1. rhombohedral LAO, nearest-neighbor N_O–N_O pair, charge-state-specific ground-state geometry: HSE06 (remark: rough, as the host's stress is far from linear; the supercell may bias an open shell's anisotropy; not checked against measurements) lowest principal elastic dipole moment at charge +3 and EF = Ev (positive sign: defect expands the lattice) 16.0 eV, intermediate principal value of the elastic dipole tensor (positive = expansive) for charge state +3, Fermi level at the VBM 19.2 eV, highest principal component of the elastic dipole tensor, P_max (charge state +3, Fermi level at the valence band maximum, positive for expansion of the host) 21.1 eV
2. H-terminated Ge(110) (one H per top Ge atom) with 6.6 H per nm² replaced by Br, removal of one surface atom as GeBr4(g), 1.36 nm² surface cell: r²SCAN+rVV10 (remark: not checked against measurements; an upper bound) removal energy of the most easily removed site found, with surface species providing any ligands 3.31 eV
3. polar o-Hf0.25Zr0.75O2 with 6.25% of the cations replaced by La and 1.56% of the O sites left vacant as compensation, zero external stress, one Zr23Hf7La2O63 SQS supercell, one domain, index 1 for the long axis and 3 for the polar axis, pointing along P relative to fluorite: HSE06 (remark: not checked against measurements) stiffness coefficient C44 85 GPa, stiffness coefficient C55 70 GPa, stiffness coefficient C66 105 GPa
4. reaction C2H2* → 2 CH* on Ru/Si-terminated CsCl-type RuSi(110) precovered with 14.4 Si per nm², surface cell area 0.97 nm²: harmonic transition-state theory on r²SCAN+rVV10//rev-vdW-DF2 (remark: the same calculation in rev-vdW-DF2 missed its lab check on clean surfaces' barriers; the barrier may be too high, as the path starts above the reactants' lowest state; the surface itself rearranges) log10 of the reaction probability per gas-surface collision at 300 °C 0.0